{"formula": "nickel", "sg": "Fm-3m", "case": "freestanding 1.8 nm thick membrane with (111) surface orientation, made, 9 atomic layers, 300 K, current along [1-21]", "xc": "r²SCAN on rescaled PBEsol geometries", "remark": "not checked against measurements", "ballistic conductance per width (Fermi level shifted by -0.2 eV) [G₀/nm]": 31.5, "ballistic conductance per width (Fermi level shifted by -0.1 eV) [G₀/nm]": 32.2, "ballistic conductance per width (Fermi level shifted by +0.1 eV) [G₀/nm]": 34.2, "ballistic conductance per width (Fermi level shifted by +0.2 eV) [G₀/nm]": 34.0}
{"formula": "4H-silicon carbide", "sg": "P6_3mc", "case": "Cl_C–O_i center, 4H polytype, charge 0, Cs symmetry, further mode above the host's phonon bands: the only one, largest on a C with 4 Si as neighbours", "xc": "r2SCAN", "harmonic wavenumber [cm-1]": 992}
{"formula": "ferroelectric orthorhombic hafnium oxide", "case": "La_Hf–Zr_Hf center, charge 0, spin 1/2, about C1 symmetry", "xc": "DD-PBE0 on HSE06 geometries", "remark": "a lower, rearranged state exists; the electron may be partly the host's own", "net spin on all the Hf atoms [electrons]": -0.02, "net spin on all the La atoms [electrons]": 0.03, "net spin on all the O atoms [electrons]": 0.99, "net spin on all the Zr atoms [electrons]": 0.00}
{"formula": "a shorted capacitor of polar (Pca21) Hf0.5Zr0.5O2 (111) between Pt(111) electrodes", "case": "6 cation planes thick, ordered alloy, fcc Pt strained to fit the film, abrupt single-domain model, polarization counted from cubic fluorite, polarized from bottom to top, with one O vacancy just above cation plane 4 from the bottom (by its place in the cubic fluorite), on a site that is threefold in the bulk, one per 45 Å², neutral cell", "xc": "LDA on r²SCAN+rVV10 geometries", "remark": "not checked against measurements; an electrode reconstructed; includes a local reversal of the film's polarization; the defect may be spread over several sites; includes a change in the film far from the defect; includes a slide or shear of the stack; includes the electrode's rearranging", "vacancy formation energy (relative to O2 at 0 K, uncorrected) [eV]": 3.70}
{"formula": "HfO2 (Pca2₁) doped with Ti at 12.5% of the cation sublattice", "case": "(111) film at -2% biaxial strain, one quasi-random Hf28Ti4O64 cell, uniform polarization reversal with the polar and spacer layers swapping roles", "xc": "LDA", "remark": "not checked against measurements", "switching barrier [meV per formula unit]": 65.2, "energy of the reversed state relative to the start, with the dopants left in place [meV per formula unit]": -0.6, "spontaneous polarization (half the charge switched along c) [μC/cm²]": 63.5}
{"formula": "the first transition state in the aqueous cleavage of the Ge-Ge bond of GeH(GeH3)(OH)-GeH3 (a cluster model of germanium) by water (helped by H3PO4)", "case": "3 further explicit waters, etchant at 1 mol/L, direct path with no adduct; at this point: Ge-O forms, Ge-Ge breaks and H transfer", "xc": "ωB97M-V/SMD//B3LYP-D4", "Ge-Ge Wiberg bond order (bond to the leaving group)": 0.13, "intrinsic atomic orbital charge on the central Ge [e]": 0.97, "intrinsic atomic orbital charge on the leaving Ge [e]": -0.39, "Ge-O Wiberg bond order (forming bond)": 0.70}
{"formula": "amorphous In-Ga-Zn oxide (In:Ga:Zn = 1:3:2)", "case": "Zn atom (bonded to 4 O; 3.70 Å from the defect) at interstitial H (charge -1; as H on metal; nearest metals Zn at 1.6 Å, Ga at 1.9 Å, Ga at 2.7 Å, Zn at 2.7 Å and Zn at 3.6 Å)", "xc": "LAK on r²SCAN geometries", "remark": "such values missed their lab check; a learned potential made the glass; usually not the lowest form at this charge", "quadrupole coupling C_Q of ⁶⁷Zn [MHz]": -14.4}
{"formula": "perovskite-phase SrSnO3", "case": "(001) film at -2% biaxial strain, space group P21/m, pseudocubic axes a ≤ b", "xc": "r²SCAN+rVV10", "remark": "this method missed its lab check; r2SCAN+rVV10 missed a lab check of how strain shifts anatase's soft mode", "soft-mode frequency along c [cm-1]": 148}
{"formula": "β-silicon nitride", "sg": "P6_3/m", "case": "point defect Ta_i, net spin 2 μB at charge +3 and 3 μB at charge +2", "xc": "HISS", "mass-weighted displacement ΔQ between the charge states (+3/+2) [amu^½ Å]": 0.62, "largest displacement of an atom between the charge states (+3/+2) [Å]": 0.04}
{"formula": "pristine surface of amorphous Al2O3", "case": "F atom (in CF; bonded to C) of reacted CF2 (split into CF (on Al and O) and F (on Al)), coverage 0.90 per nm²", "xc": "r²SCAN+rVV10", "remark": "one small patch, and a learned potential made the glass; other products may be lower", "bond length F-C [Å]": 1.33, "height above the adsorbate-free surface's top heavy atom [Å]": 2.1}
{"formula": "the (11-25)[1-100] symmetric tilt grain boundary in hcp Zr", "xc": "r2SCAN", "remark": "not checked against measurements", "work of cleaving the perfect crystal on the boundary's planes [J/m²]": 3.89}
{"formula": "aqueous conversion of [Sn(HPO4)(OH)(H2O)]⁻ (distorted trigonal pyramidal, singlet, ligand bound by 1 phosphoryl O, protonated at phosphoryl O) to [Sn(HPO4)(OH)]⁻ (trigonal pyramidal, singlet, ligand bound by 2 phosphoryl O, protonated at phosphoryl O)", "case": "balanced by liquid water; ligand, in any protonation state: phosphate", "xc": "ωB97M-V/SMD//B3LYP-D4 with no outer waters", "remark": "not checked against measurements", "standard Gibbs energy change at 25 °C [kJ/mol]": 3.8}
{"formula": "(101)-oriented α-cristobalite SiO2 with a single-silanol surface concentration of 4.9 × 10¹⁴ cm⁻²", "case": "Ir atom (in a molecule with no bond to the surface; bonded to 9 C) of intact adsorbed (1,5-cyclooctadiene)(ethylcyclopentadienyl)iridium, coverage 0.61 per nm²", "xc": "r²SCAN+rVV10", "shortest bond length Ir-C [Å]": 2.10, "longest bond length Ir-C [Å]": 2.29, "height above the adsorbate-free surface's top heavy atom [Å]": 2.7}
{"formula": "diamond(111), with one H on each top C atom, after adsorbing 9.1 O per nm²", "case": "reaction H2O(g) → O(surface) + H2(g), 0.88 nm² cell", "xc": "(RPA+rSE)@PBEsol//r²SCAN+rVV10", "remark": "r2SCAN+rVV10 missed its lab check on metals", "mean reaction energy (from zero up to this coverage) [eV]": 0.54}
{"formula": "As-substituted GaN (P63mc, N-site dopant fraction 6.25%, dopant concentration 2.7×10²¹ cm⁻³)", "case": "periodic array of neutral dopants, at the undoped r2SCAN lattice, no spin-orbit coupling", "xc": "LAK on r²SCAN geometries", "remark": "not checked against measurements; the valence band edge is ill-defined", "calculated mean energy of the As p level in the gap (above the valence band edge) [eV]": 0.52, "calculated bottom of the As p level in the gap (above the valence band edge) [eV]": -0.08, "calculated top of the As p level in the gap (above the valence band edge) [eV]": 1.18, "filling of the As p level in the gap [%]": 100, "share on As of the As p level in the gap [%]": 29}
{"formula": "NbC", "sg": "Fm-3m", "case": "In migration by the vacancy mechanism, on Nb's site, paired with a vacancy of Nb", "xc": "RPBE on r²SCAN geometries", "remark": "the same calculation in r2SCAN missed its lab check; the ideal crystal is unstable in this method; an upper bound", "activation energy of diffusion at a fixed vacancy concentration [eV]": 3.64}
{"formula": "2H-stacked MoSe2 (P63/mmc) in which rhenium substitutes for 4.17% of the molybdenum atoms (impurity density 6.7×10²⁰ cm⁻³)", "case": "bulk layered crystal, periodic array of neutral dopants, at the undoped r2SCAN+rVV10 lattice, no spin-orbit coupling", "xc": "LAK on r²SCAN+rVV10 geometries", "remark": "the same calculation in HSE06 missed its lab check; the sampled k-points may miss some valleys", "optical effective mass (undoped host with as many electrons in jellium) [m_e]": 0.679, "unscreened plasma energy (undoped host with as many electrons in jellium) [eV]": 1.17}
{"formula": "an O vacancy near the interface of SiO2 on the polar faces of 4H-SiC", "case": "5.0 Å into the amorphous SiO2 from interface 1, the Si face, (0001), of 4H-SiC against SiO2", "xc": "HISS", "remark": "one site in one model; a metastable level in HSE06; the same calculation in HSE06 missed its lab check", "transition level above valence band of 4H-SiC (+2/+1) [eV]": 1.04}
{"formula": "Pt on Si's site with added H near the SiO2/Si(001) interface, model 3", "case": "3.4 Å into the Si from interface 1", "xc": "r2SCAN", "remark": "one site in one model; the passivant doesn't stay bonded at the defect; not checked against measurements", "binding energy (positive if bound) relative to a free H atom (charge 0 before and after) [eV]": 2.27}
{"formula": "Ru substituting for Ti at the coincidence interface of C54 TiSi2(001) with Si-terminated 3C-SiC(111)", "case": "one solute atom per 0.59 nm², matched at 3:7 surface cells, rotated by 10.7°, SiC strained by 1.6% and 1%, with a the shortest axis and c the longest", "xc": "r2SCAN", "remark": "not checked against measurements; an idealized interface, with no sites tried inside the SiC", "free-surface segregation energy from a substitutional site in bulk TiSi2 (negative if bound) (solute on the TiSi2 fracture surface) [eV]": -0.50}
{"formula": "Zr2Al2O7 in the amorphous state", "case": "reaction Al-O + H2 → Al-H + H-O of one molecule with one Al-O bond, at one 1.83 Å bond picked as typical, with the attacked Al bonded to 5 O, and the leaving O to 2 Al and 1 Zr at angles of 105° and 152° to the bond, at the transition state", "xc": "r²SCAN+rVV10", "remark": "a learned potential made the glass; other bonds change too", "Bader charge of the attacked Al [e]": 2.48, "Bader charge of the leaving O [e]": -1.46, "Bader charge of the molecule's attacking H [e]": -0.54, "Bader charge of the transferred H [e]": 0.38}
{"formula": "the reaction Si2Cl6* → SiCl2SiCl3* + Cl* on Si-terminated ZrSi2(021) (axes c < a < b)", "xc": "RPBE//rev-vdW-DF2", "remark": "not checked against measurements; an adsorbed state has a lower form, perhaps behind a barrier", "reaction energy (each species adsorbed separately) [eV]": -0.96}
{"formula": "Co", "sg": "Fm-3m", "case": "Mn-C pair (Mn on Co's site and interstitial C), 108-site supercell", "xc": "r2SCAN", "remark": "not checked against measurements; r2SCAN overstates cobalt's moment; only an order of magnitude, with no vibrational entropy", "log10 of the equilibrium pairing constant (the pairs' concentration over the product of the lone atoms', all per host atom, in dilute solution at 100 °C)": 4.0, "log10 of the equilibrium pairing constant (the pairs' concentration over the product of the lone atoms', all per host atom, in dilute solution at 400 °C)": 2.6}
{"formula": "bixbyite scandium oxide", "case": "point defect Pt_i, in the lowest form on its migration path", "xc": "PBEsol", "remark": "a rival form or path lies close; not checked against measurements", "lowest principal value of the elastic dipole (positive if it expands the crystal) (charge +2, Fermi level at the valence band top) [eV]": 7.2, "middle principal value of the elastic dipole (positive if it expands the crystal) (charge +2, Fermi level at the valence band top) [eV]": 12.2, "highest principal value of the elastic dipole (positive if it expands the crystal) (charge +2, Fermi level at the valence band top) [eV]": 29.3}